DFT results

## titanium vanadium tungsten carbide Ti3VWC5 (space group R3m, rhombohedral), applied [0001]–[1-100] shear of +1.5%
PBE results
avg. NN distance r_NN: 2.128 Å
shortest bond length from C to its first coordination sphere: 2.095 Å
first-shell C bond distance (max.): 2.183 Å

## TaMoSe3Te, nanosheet, in-plane ε_xx = ε_yy = -1%
r2SCAN results
avg. NN distance r_NN: 2.579 Å
thickness excluding van der Waals radii: 3.548 Å
shortest bond length from Se to its first coordination sphere: 2.536 Å
first-shell Se bond distance (max.): 2.588 Å

## cubic LaAlO3 (space group Pm-3m), +3% uniaxial strain along [111], other dimensions held
PBEsol results
avg. NN distance r_NN: 2.057 Å
shortest bond length from O to its first coordination sphere: 1.905 Å
first-shell O bond distance (max.): 1.905 Å

## lanthanum iron silicide LaFe3Si2 (space group P6/mmm, hexagonal), cell parameters taken from LaRu3Si2
PBE results
avg. NN distance r_NN: 2.579 Å
mean Fe-site bond distance (CN = 4): 2.436 Å

## hafnium titanium silicide HfTi3Si4 (space group Pm, monoclinic), applied [100]–[010] shear of +1.5%
r2SCAN results
avg. NN distance r_NN: 2.489 Å
shortest bond length from Hf to its first coordination sphere: 2.636 Å
first-shell Hf bond distance (max.): 2.867 Å

## titanium tantalum silicide TiTaSi2 (space group R-3m, rhombohedral), under biaxial strain of +2% in the (0001) plane, other dimensions fixed
PBE results
avg. NN distance r_NN: 2.586 Å
shortest bond length from Ta to its first coordination sphere: 2.607 Å
first-shell Ta bond distance (max.): 2.607 Å

## cubic SrSnO3 (space group Pm-3m), on the lattice of CaSnO3
r2SCAN results
avg. NN distance r_NN: 2.175 Å
mean Sr-site bond distance (CN = 12): 2.840 Å

## BaFBr (space group P4/nmm, tetragonal), cell parameters taken from SrFBr
PBEsol results
avg. NN distance r_NN: 2.764 Å
mean Ba-site bond distance (CN = 4): 2.557 Å

## TaWSSe3 (space group Pm, monoclinic), +3% axial strain along [100] at fixed cross-section
r²SCAN+D3(BJ) results
avg. NN distance r_NN: 2.505 Å
shortest bond length from W to its first coordination sphere: 2.433 Å
first-shell W bond distance (max.): 2.586 Å

## HfZrSe2Te2 (space group Pm), -2.4% uniaxial strain along [001], other dimensions held
PBE+D3(BJ) results
avg. NN distance r_NN: 2.720 Å
shortest bond length from Hf to its first coordination sphere: 2.633 Å
first-shell Hf bond distance (max.): 2.884 Å

## V2WMoS8 (space group P-6m2), +2% uniaxial strain along [1-100], other dimensions held
PBE+D3(BJ) results
avg. NN distance r_NN: 2.375 Å
shortest bond length from S to its first coordination sphere: 2.347 Å
first-shell S bond distance (max.): 2.420 Å

## PbZnI4 (space group P3m1), +2.4% biaxial strain in the (0001) plane, other dimensions held
PBE+D3(BJ) results
avg. NN distance r_NN: 3.073 Å
shortest bond length from Pb to its first coordination sphere: 3.214 Å
first-shell Pb bond distance (max.): 3.214 Å

## indium gallium aluminum arsenide In2GaAlAs4 (space group P-4m2, tetragonal), cell parameters taken from In2GaAlSb4
r2SCAN results
avg. NN distance r_NN: 2.720 Å
mean As-site bond distance (CN = 4): 2.754 Å

## Cd4SnGeSi2N8 (space group P1, triclinic), cell parameters taken from Zn4SnGeSi2N8
PBEsol results
avg. NN distance r_NN: 1.831 Å
mean Cd-site bond distance (CN = 4): 2.141 Å

## scandium oxide (space group R-3c, rhombohedral), cell parameters taken from Y2O3
PBEsol results
avg. NN distance r_NN: 2.238 Å
mean Sc-site bond distance (CN = 6): 2.261 Å

## manganese zinc titanium oxide MnZnTi2O6 (space group R3, rhombohedral), applied [1-100]–[11-20] shear of +0.75%
PBE results
avg. NN distance r_NN: 1.929 Å
shortest bond length from Ti to its first coordination sphere: 1.887 Å
first-shell Ti bond distance (max.): 2.121 Å

## strontium titanium niobium oxide Sr2TiNbO6 (space group P4/mmm, tetragonal), under biaxial strain of -3% in the (001) plane, other dimensions fixed
PBE results
avg. NN distance r_NN: 2.103 Å
shortest bond length from Sr to its first coordination sphere: 2.700 Å
first-shell Sr bond distance (max.): 2.883 Å

## GeZn2O3 (space group Cm, monoclinic), cell parameters taken from CdZn2O3
PBEsol results
avg. NN distance r_NN: 1.958 Å
mean Ge-site bond distance (CN = 4): 2.251 Å

## Li-Co-Sn compound LiCo2Sn (space group Fm-3m, cubic), cell parameters taken from LiPd2Sn
PBEsol results
avg. NN distance r_NN: 2.708 Å
mean Co-site bond distance (CN = 8): 2.708 Å

## RbBa2PCl2 (space group P-6m2, hexagonal), cell parameters taken from CsBa2PCl2
PBE results
avg. NN distance r_NN: 3.311 Å
mean Rb-site bond distance (CN = 6): 3.410 Å

## strontium zirconate (space group I4/mcm, tetragonal), cell parameters taken from SrTiO3
PBE results
avg. NN distance r_NN: 2.091 Å
mean Zr-site bond distance (CN = 6): 2.014 Å

## Zr3S2Se4, nanosheet, cell parameters taken from Sn3S2Se4
PBE results
avg. NN distance r_NN: 2.634 Å
thickness excluding van der Waals radii: 3.183 Å
mean Zr-site bond distance (CN = 6): 2.669 Å

## Zr3Cl4F2, nanosheet, -0.75% in-plane uniaxial strain perpendicular to the shortest lattice vector
PBEsol results
avg. NN distance r_NN: 2.387 Å
thickness excluding van der Waals radii: 3.572 Å
shortest bond length from Cl to its first coordination sphere: 2.572 Å
first-shell Cl bond distance (max.): 2.585 Å
resulting in-plane strain in the transverse direction: 0.157 %

## Cu3Ti4O12 (space group Im-3), on the lattice of Cu3Sn4O12
r2SCAN results
avg. NN distance r_NN: 1.962 Å
mean Ti-site bond distance (CN = 6): 2.041 Å

## fcc iron (space group Fm-3m, cubic)
PBE results
remark: not the ground state
avg. NN distance r_NN: 2.462 Å
a-axis lattice constant: 3.482 Å
mean Fe-site bond distance (CN = 12): 2.462 Å
experiment: a = 3.656 Å (fcc, high-temperature phase)

## Ni-Al-In compound Ni6Al7In2 (space group R3, rhombohedral), +2.4% axial strain along [1-100] at fixed cross-section
PBE results
avg. NN distance r_NN: 2.465 Å
shortest bond length from Ni to its first coordination sphere: 2.425 Å
first-shell Ni bond distance (max.): 2.878 Å

## Mg4Se3S (space group Pm-3m, cubic), applied [001]–[110] shear of +3.6%
PBE results
avg. NN distance r_NN: 2.719 Å
shortest bond length from Se to its first coordination sphere: 2.719 Å
first-shell Se bond distance (max.): 2.719 Å

## AuAsO2 (space group R-3m, rhombohedral), cell parameters taken from AuSbO2
PBEsol results
avg. NN distance r_NN: 2.122 Å
mean As-site bond distance (CN = 6): 2.304 Å

## indium gallium aluminum oxide InGa2AlO6 (space group R3, rhombohedral), applied [0001]–[11-20] shear of +3.38%
r2SCAN results
avg. NN distance r_NN: 1.929 Å
shortest bond length from Al to its first coordination sphere: 1.901 Å
first-shell Al bond distance (max.): 1.973 Å

## La-Ni-Cu compound LaNi4Cu (space group P-6m2, hexagonal), +1.5% axial strain along [0001] at fixed cross-section
PBEsol results
avg. NN distance r_NN: 2.519 Å
shortest bond length from Ni to its first coordination sphere: 2.448 Å
first-shell Ni bond distance (max.): 2.492 Å

## NbSe2, sheet, +1.5% uniaxial strain in its plane, at right angles to a shortest lattice vector
PBE results
avg. NN distance r_NN: 2.615 Å
thickness excluding van der Waals radii: 3.345 Å
shortest bond length from Se to its first coordination sphere: 2.615 Å
first-shell Se bond distance (max.): 2.627 Å
resulting in-plane strain in the transverse direction: -0.475 %

## tungsten molybdenum oxide W3MoO12 (space group Amm2, orthorhombic), +2.4% axial strain along [010] at fixed cross-section
r2SCAN results
avg. NN distance r_NN: 1.831 Å
shortest bond length from O to its first coordination sphere: 1.723 Å
first-shell O bond distance (max.): 1.919 Å